crystal & space group & theory & remark & result \\
\hline
Ga$_2$Al$_3$As$_4$Bi & No. 160 & PET-OMat-S (machine-learned potential) & - & Hill shear modulus 31.78 GPa; E$_{Hill}$ 79.88 GPa; c$_{11}$ 97.95 GPa; c$_{12}$ 31.87 GPa; c$_{13}$ 30.11 GPa; c$_{33}$ 113.2 GPa \\
GdIr & No. 194 & PET-OMat-S (machine-learned potential) & - & Hill shear modulus 30.65 GPa; E$_{Hill}$ 83.71 GPa; c$_{11}$ 135.1 GPa; c$_{12}$ 68.74 GPa; c$_{13}$ 97.51 GPa; c$_{33}$ 157.6 GPa \\
KAuS & Cmcm & PET-OMAD-S (machine-learned potential) & - & Hill shear modulus 6.79 GPa; E$_{Hill}$ 17.74 GPa; Poisson's ratio (Voigt–Reuss–Hill average) 0.306; longitudinal wave velocity of the polycrystalline aggregate 2.101 km s⁻¹; aggregate shear-wave velocity V$_S$ 1.110 km s⁻¹; elastic Debye temperature θ$_D$ 123.3 K \\
MoCuZn & P4mm & PET-OMAD-S (machine-learned potential) & - & Hill shear modulus 32.33 GPa; E$_{Hill}$ 90.81 GPa; c$_{11}$ 255.4 GPa; c$_{12}$ 127.0 GPa; c$_{13}$ 123.4 GPa; c$_{33}$ 186.4 GPa \\
Mg$_5$Zr$_3$ & No. 139 & PET-OMAD-S (machine-learned potential) & - & Hill shear modulus 28.26 GPa; E$_{Hill}$ 73.29 GPa; c$_{11}$ 76.65 GPa; c$_{12}$ 53.91 GPa; c$_{13}$ 49.06 GPa; c$_{33}$ 83.75 GPa \\
Li$_3$YAs$_2$ & No. 164 & GGA-PBEsol & - & Hill shear modulus 48.97 GPa; E$_{Hill}$ 114.8 GPa; c$_{11}$ 132.6 GPa; c$_{12}$ 23.96 GPa; c$_{13}$ 23.01 GPa; c$_{33}$ 120.5 GPa \\
Mg$_3$HgO$_4$ & No. 47 & GGA-PBEsol & - & Hill shear modulus 62.30 GPa; E$_{Hill}$ 163.9 GPa; Poisson's ratio (Voigt–Reuss–Hill average) 0.316; longitudinal wave velocity of the polycrystalline aggregate 5.987 km s⁻¹; aggregate shear-wave velocity V$_S$ 3.109 km s⁻¹; elastic Debye temperature θ$_D$ 467.7 K \\
In$_2$Ga$_4$AsP$_3$Sb$_2$ & No. 5 & GGA-PBEsol & - & Hill shear modulus 32.79 GPa; E$_{Hill}$ 83.69 GPa; Poisson's ratio (Voigt–Reuss–Hill average) 0.276; hardness (Vickers, empirical estimate) 4.952 GPa; longitudinal wave velocity of the polycrystalline aggregate 4.553 km s⁻¹; aggregate shear-wave velocity V$_S$ 2.533 km s⁻¹ \\
Pb$_2$AlTaO$_6$ & No. 123 & MACE-MPA-0 (machine-learned potential) & - & Hill shear modulus 96.08 GPa; E$_{Hill}$ 242.5 GPa; c$_{11}$ 304.3 GPa; c$_{12}$ 106.0 GPa; c$_{13}$ 115.6 GPa; c$_{33}$ 249.4 GPa \\
InGa$_5$P$_3$Sb$_3$ & No. 156 & PET-OMat-S (machine-learned potential) & - & Hill shear modulus 24.92 GPa; E$_{Hill}$ 64.26 GPa; c$_{11}$ 82.97 GPa; c$_{12}$ 33.85 GPa; c$_{13}$ 29.07 GPa; c$_{33}$ 110.2 GPa \\
V4AlZn5 & P1 & PET-OMat-S (machine-learned potential) & - & Hill shear modulus 24.46 GPa; E$_{Hill}$ 68.53 GPa; Poisson's ratio (Voigt–Reuss–Hill average) 0.401; longitudinal wave velocity of the polycrystalline aggregate 4.763 km s⁻¹; aggregate shear-wave velocity V$_S$ 1.937 km s⁻¹; elastic Debye temperature θ$_D$ 269.6 K \\
ZnGa$_2$Se$_2$ & No. 166 & PET-OMat-S (machine-learned potential) & - & Hill shear modulus 6.85 GPa; E$_{Hill}$ 17.20 GPa; Poisson's ratio (Voigt–Reuss–Hill average) 0.255 \\
Cd$_4$HgTe$_5$ & No. 44 & Stillinger-Weber (force field) & - & Hill shear modulus 18.73 GPa; E$_{Hill}$ 49.00 GPa; Poisson's ratio (Voigt–Reuss–Hill average) 0.308; longitudinal wave velocity of the polycrystalline aggregate 3.272 km s⁻¹; aggregate shear-wave velocity V$_S$ 1.723 km s⁻¹; elastic Debye temperature θ$_D$ 177.2 K \\
ordered CdS0.25Se0.25Te0.5 & No. 156 & GGA-PBEsol & - & Hill shear modulus 14.30 GPa; E$_{Hill}$ 38.93 GPa; c$_{11}$ 66.81 GPa; c$_{12}$ 38.88 GPa; c$_{13}$ 33.84 GPa; c$_{33}$ 75.24 GPa \\
Mo$_6$GeSi & No. 200 & PET-MAD-S 1.6 (machine-learned potential) & - & Hill shear modulus 130.6 GPa; E$_{Hill}$ 324.6 GPa; c$_{11}$ 431.5 GPa; c$_{12}$ 100.0 GPa; c$_{44}$ 111.3 GPa; Poisson's ratio (Voigt–Reuss–Hill average) 0.243 \\
BaWF$_6$ & No. 225 & PET-MAD-S 1.6 (machine-learned potential) & - & Hill shear modulus 16.26 GPa; E$_{Hill}$ 43.96 GPa; c$_{11}$ 108.5 GPa; c$_{12}$ 19.65 GPa; c$_{44}$ 7.00 GPa; Poisson's ratio (Voigt–Reuss–Hill average) 0.351 \\
InGa$_5$P$_6$ & No. 157 & GFN1-xTB (tight binding) & - & Hill shear modulus 37.50 GPa; E$_{Hill}$ 95.75 GPa; c$_{11}$ 125.9 GPa; c$_{12}$ 50.10 GPa; c$_{13}$ 35.69 GPa; c$_{33}$ 148.7 GPa \\
Mg2Zn2STe3 & Pmm2 & MACE-MPA-0 (machine-learned potential) & - & Hill shear modulus 17.02 GPa; E$_{Hill}$ 44.92 GPa; Poisson's ratio (Voigt–Reuss–Hill average) 0.320; longitudinal wave velocity of the polycrystalline aggregate 3.909 km s⁻¹; aggregate shear-wave velocity V$_S$ 2.014 km s⁻¹; elastic Debye temperature θ$_D$ 217.6 K \\
TiAgCu$_4$ & No. 216 & PET-MAD-S 1.6 (machine-learned potential) & - & Hill shear modulus 64.59 GPa; E$_{Hill}$ 166.7 GPa; c$_{11}$ 196.3 GPa; c$_{12}$ 100.6 GPa; c$_{44}$ 78.93 GPa; Poisson's ratio (Voigt–Reuss–Hill average) 0.290 \\
Rh$_4$SiP & No. 166 & PET-OMat-S (machine-learned potential) & - & Hill shear modulus 68.94 GPa; E$_{Hill}$ 187.1 GPa; c$_{11}$ 306.2 GPa; c$_{12}$ 154.9 GPa; c$_{13}$ 193.5 GPa; c$_{33}$ 269.2 GPa \\
CaMg3 & Fm-3m & PET-OMAD-S (machine-learned potential) & - & Hill shear modulus 15.60 GPa; E$_{Hill}$ 39.92 GPa; c$_{11}$ 37.81 GPa; c$_{12}$ 26.39 GPa; c$_{44}$ 29.71 GPa; Poisson's ratio (Voigt–Reuss–Hill average) 0.280 \\
Cd2V2O7 & C2/m & r²SCAN & - & Hill shear modulus 29.65 GPa; E$_{Hill}$ 80.60 GPa; Poisson's ratio (Voigt–Reuss–Hill average) 0.359; longitudinal wave velocity of the polycrystalline aggregate 5.375 km s⁻¹; aggregate shear-wave velocity V$_S$ 2.520 km s⁻¹ \\
MgZr$_2$C & No. 166 & PET-OMAD-S (machine-learned potential) & - & Hill shear modulus 47.88 GPa; E$_{Hill}$ 119.1 GPa; c$_{11}$ 192.1 GPa; c$_{12}$ 43.48 GPa; c$_{13}$ 31.74 GPa; c$_{33}$ 119.2 GPa \\
ZnCo$_2$In & No. 123 & SevenNet-0 (machine-learned potential) & doubtful: it relaxed to a cell whose proportions differ from the given one's by over 8% & Hill shear modulus 34.26 GPa; E$_{Hill}$ 95.16 GPa; Poisson's ratio (Voigt–Reuss–Hill average) 0.389; longitudinal wave velocity of the polycrystalline aggregate 4.577 km s⁻¹; aggregate shear-wave velocity V$_S$ 1.952 km s⁻¹; elastic Debye temperature θ$_D$ 274.1 K \\
Sn4PbSi3 & R3m & PET-OMat-S (machine-learned potential) & - & Hill shear modulus 21.82 GPa; E$_{Hill}$ 55.99 GPa; c$_{11}$ 72.84 GPa; c$_{12}$ 28.46 GPa; c$_{13}$ 24.97 GPa; c$_{33}$ 85.43 GPa \\
Cd4HgSTe4 & R3m & Stillinger-Weber (force field) & - & Hill shear modulus 21.03 GPa; E$_{Hill}$ 54.71 GPa; c$_{11}$ 76.08 GPa; c$_{12}$ 31.89 GPa; c$_{13}$ 29.19 GPa; c$_{33}$ 79.78 GPa \\
K$_4$TeSe & No. 123 & vdW-DF-cx & - & Hill shear modulus 7.46 GPa; E$_{Hill}$ 19.46 GPa; c$_{11}$ 26.03 GPa; c$_{12}$ 12.81 GPa; c$_{13}$ 10.77 GPa \\
NbSiSb & No. 129 & PET-MAD-S 1.6 (machine-learned potential) & - & Hill shear modulus 96.22 GPa; E$_{Hill}$ 229.2 GPa; c$_{11}$ 219.8 GPa; c$_{12}$ 97.06 GPa; c$_{13}$ 63.66 GPa; c$_{33}$ 226.3 GPa \\
Sr$_2$Pd & No. 225 & MACE-MPA-0 (machine-learned potential) & - & Hill shear modulus 8.96 GPa; E$_{Hill}$ 23.95 GPa; c$_{11}$ 63.09 GPa; c$_{12}$ 5.23 GPa; c$_{44}$ 2.93 GPa; Poisson's ratio (Voigt–Reuss–Hill average) 0.337 \\
La$_2$CN$_2$O$_2$ & No. 164 & GGA-PBEsol & - & Hill shear modulus 23.39 GPa; E$_{Hill}$ 65.37 GPa; c$_{11}$ 162.6 GPa; c$_{12}$ 77.66 GPa; c$_{13}$ 76.11 GPa \\
Pb$_4$SeS$_2$Te & No. 12 & GGA-PBEsol & - & Hill shear modulus 29.60 GPa; E$_{Hill}$ 74.99 GPa; highest phonon frequency at q = 0 for the cell used in the calculation 186.7 cm-1; mixing energy relative to Pb$_4$S$_3$Te and Pb$_4$Se$_3$Te in the C2/m structure -2.030 meV per atom; Poisson's ratio (Voigt–Reuss–Hill average) 0.267; longitudinal wave velocity of the polycrystalline aggregate 3.389 km s⁻¹ \\
Sr5CaSn2O2 & I4/mmm & GGA-PBEsol & - & Hill shear modulus 40.46 GPa; E$_{Hill}$ 95.76 GPa; highest phonon frequency at q = 0 for the cell used in the calculation 337.5 cm-1; mixing energy relative to Ca$_3$SnO and Sr$_3$SnO in the Pm$\bar{3}$m structure 10.36 meV per atom; Poisson's ratio (Voigt–Reuss–Hill average) 0.183; longitudinal wave velocity of the polycrystalline aggregate 4.651 km s⁻¹ \\